Calculated properties

a C dangling bond (backed by three C, a C on a Si site of the top layer) with Al in place of the C near the interface of SiO2 on the polar faces of 4H-SiC (model 4) (1.1 Å into the 4H-SiC from interface 1, the Si face, (0001), of 4H-SiC against SiO2) was studied in HISS (remark: one site in one model; a hybrid's energy for a metal is a doubtful reference; not checked against measurements), where its passivation reaction energy (negative if exothermic) exchanging atoms with fcc Al and graphite (Fermi level at mid-gap of 4H-SiC) equals -3.71 eV.